We ran r²SCAN on a LuNi2B2C(100) slab (#139) (3.4 Å film) and found that its E_vac − EF is 4.57 eV.